Computed values

ZrTi3Si4 (Pm), -1.2% uniaxial strain along [100] by GGA-PBEsol -> longest distance from Ti to its first shell of neighbours 2.823 Å, mean transverse strain 0.280 %
TiNbRu4IrAl3 (Amm2), -2.25% biaxial strain in the (100) plane by r2SCAN meta-GGA -> longest distance from Ti to its first shell of neighbours 3.175 Å, strain normal to the (100) plane 2.105 %
zirconium titanate (Pc, #7), ε_[100] = -0.75%, uniaxial by GGA-PBEsol -> longest distance from Ti to its first shell of neighbours 2.080 Å, mean transverse strain 0.244 %
Hf2ZrTiO8 (Pm, #6), ε_[010] = -0.8%, uniaxial by GGA-PBEsol -> longest distance from Ti to its first shell of neighbours 2.276 Å, mean transverse strain 0.208 %